Cs2LiBiF6 in Fm-3m | AFQMC on cohesion (against r2SCAN) | ΔE_coh (AFQMC − DFT) 0.01 eV atom⁻¹
aluminium arsenate (AlAsO4) in I41md | AFQMC on cohesion (against r2SCAN) | ΔE_coh (AFQMC − DFT) 0.05 eV atom⁻¹